Computed values

With TASK, we obtain for F replacing N near the interface between an Al2O3 overlayer and GaN(0001) (0.4 Å into the GaN from interface 1, the Ga face, (0001), of GaN against Al2O3) (remark: one site in one model; shallow levels aren't counted; includes a wider rearrangement of the stack) a stable charge state q at E_F = E_V (GaN) of 2 e and a thermodynamically stable charge state at E_F = E_CBM in GaN of -2 e.

Calculations on O-vacancy defect near the interface between SiO2 and GaN(1-100) (4.5 Å into the amorphous SiO2 from interface 1, at a site bonded to 2 Si) with TASK (remark: one site in one model; shallow levels aren't counted) yield a stable charge state q at E_F = E_V (GaN) of 2 e and a thermodynamically stable charge state at E_F = E_CBM in GaN of 0.00 e.

With HISS, we obtain for N-vacancy defect near the interface between HfO2 and GaN(0001) (6.2 Å into the GaN from interface 2, the N face, (000-1), of GaN against HfO2, at a site bonded to 4 Ga) (remark: one site in one model; shallow levels aren't counted) a stable charge state q at E_F = E_V (GaN) of 3 e and a thermodynamically stable charge state at E_F = E_CBM in GaN of -1 e.

Calculations on an interfacial N dangling bond backed by two Si and one Ga, with F added, in Si3N4 on the polar faces of GaN (1.3 Å into the amorphous Si3N4 from interface 1, the Ga face, (0001), of GaN against Si3N4) with HSE06 (remark: one site in one model; shallow levels aren't counted; a lower structure may be missing; the passivant also bonds to other atoms; the passivant doesn't stay bonded at the defect; the defect moves or rebonds away from this site) yield a stable charge state q at E_F = E_V (GaN) of 0.00 e and a thermodynamically stable charge state at E_F = E_CBM in GaN of -2 e.